Computed values

Compound, Symmetry, Case, Theory, Remark, Result
"aminated monoclinic HfO2(001), with 3.8 bridging NH2 and 3.8 bridging OH per nm²", -, "loss peak (mostly the scissor of NH2 bonded to two Hf) in the infrared difference spectrum (after less before, reacting groups only, field normal to the surface, 20 cm-1 line width) of the step N-H* + HfCl4 → N-HfCl3* + HCl, 1.1 nm² cell", r2SCAN+rVV10, such values missed their lab check in r2SCAN+rVV10; the product may have lower forms, harmonic frequency 1559 1/cm
polar o-ZrO2 with 6.25% of the cations replaced by Lu and 1.56% of the O sites left vacant as compensation, -, "(111) thin film, in-plane biaxial strain +2%, one Zr30Lu2O63 quasirandom supercell, homogeneous ferroelectric switching with the path passing through the tetragonal polymorph", HSE06 on r2SCAN+rVV10 geometries, the tetragonal structure is distorted, calculated Eg (at the transition state) 5.23 eV
the reaction MoH2Cp2* → MoHCp2* + H* on Si-terminated Mo5Si3(110), -, -, harmonic transition-state theory on optB88-vdW//rev-vdW-DF2, the same calculation in rev-vdW-DF2 missed its lab check on barriers, "base-10 logarithm of the forward reaction rate constant in s⁻¹ at 200 °C 11.9; base-10 logarithm of the forward reaction rate constant in s⁻¹ at 300 °C 12.2; base-10 logarithm of the forward reaction rate constant in s⁻¹ at 400 °C 12.5; log₁₀(k_−1/s⁻¹), reverse step, per site with θ = 1 for each reacting adsorbate, T = 300 °C 6.2; log10 of the reactive sticking coefficient at 300 °C 0.0"
HfB2, P6/mmm, "AlB2 structure, sheared on the (0001) plane in the [1-100] direction, all other stresses zero", r2SCAN meta-GGA, past the first instability in r2SCAN, ΔV/V0 at shear strain γ = 24.5% 6.4 %; ΔV/V0 at shear strain γ = 28% 7.9 %; ΔV/V0 at shear strain γ = 31.5% 9.6 %
amorphous InGaO_x (In/Ga = 1/2), -, "O atom (bonded to 3 Ga; 2.71 Å from the defect) at an O vacancy with two H 3.5 and 4.1 Å away (charge 0; as two H on metals; the missing O was bonded to 1 In and 2 Ga; the metals nearest to the vacant site are Ga at 2.0 Å, In at 2.0 Å, Ga at 2.3 Å, In at 3.0 Å and In at 3.5 Å)", LAK on r2SCAN geometries, such values missed their lab check; a learned potential made the glass, C_Q(¹⁷O) 4.59 MHz
Ni on Si's site near the interface of pseudomorphic Si0.75Ge0.25 on Si(001), -, "depth 2.1 Å in Si0.75Ge0.25 from interface 1, 4 Si nearest neighbours", HSE06 hybrid DFT, one site in one model, "total spin magnetization in charge state -2 2 μ_B; d(Ni–Si), shortest bond of the Ni atom, q = -2 2.244 Å; IAO-based partial atomic charge on Ni at total charge -2 0.57 e; largest atomic Hirshfeld spin population, on Ni, charge state -2 1.03 μ_B"
C on O's site with added H near the interface of amorphous SiO2 on β-Ga2O3(-201), -, 3.2 Å inside β-phase Ga2O3 from interface #1, HSE06 hybrid DFT, one site in one model; includes a wider rearrangement of the stack; an unsure charge correction; the passivant doesn't stay bonded at the defect; its depth differs with its charge; not checked against measurements, "E_bind of H (isolated-atom reference, positive = stable against loss of the atom), same charge +5 with and without the atom 4.82 eV; binding energy (positive if bound) relative to a free H atom (Fermi level at mid-gap of β-Ga2O3) 5.66 eV"
elementary step Si2H6(ad) → SiH3SiH2(ad) + H(ad) on acac-modified Ru(0001) (ligand density 2.5 nm⁻²), -, "1.59 nm² cell, acac: acetylacetonate", r2SCAN+rVV10//rev-vdW-DF2, the same calculation in rev-vdW-DF2 missed its lab check on clean surfaces' barriers; an adsorbate has partly split; an adsorbed state may be short-lived; it may split as it lands; the top lies below the separated reactants or products, "intrinsic activation energy of the surface step, from the adsorbed reactant 0.17 eV"
AlH2Cl* → AlH2* + Cl* on the Al-terminated NiAl(100) surface, -, -, optB88-vdW//rev-vdW-DF2, the same calculation in rev-vdW-DF2 missed its lab check; an earlier saddle may be higher, "intrinsic activation energy of the surface step, from the adsorbed reactant 0.20 eV; apparent activation barrier, referenced to the gas-phase reactant -2.44 eV"
"Si nitride Si-N bond cleavage by HF2⁻ (SiF3-NHSiH3 cluster, aqueous phase)", -, "associative pathway, 6 additional explicit waters, etchant concentration 1 mol/L", B3LYP-D4/C-PCM, "this method missed its lab check; rough, as its top isn't a saddle; ωB97M-V's Si-N barriers are far below those from measured etch rates", ΔG(lower → upper point) at T = 25 °C using the barrier-determining pair from ωB97M-V 24.9 kJ mol⁻¹
gas-phase reaction MoCp2 + Si(OH)(OSiH3)3 → MoH(OSi(OSiH3)3)Cp2, -, second reactant: a molecular model of a lone silanol; surface modeled: silica, ωB97M-V//ωB97X-D3(BJ), not checked against measurements, enthalpy of the singlet transition state relative to the separated reactants at 298 K 22.0 kJ mol⁻¹
SiHCl2 adsorbed on Si-terminated TaSi2(10-12) precovered with 17.7 Ta per nm², -, 1.53 nm² cell, rev-vdW-DF2, an adsorbed state may be short-lived; the layer has a lower arrangement that the search missed, net Bader charge of the adsorbate -0.92 e; ΔWF on adsorption 0.38 eV; highest harmonic vibrational frequency of the adsorbate 1415 1/cm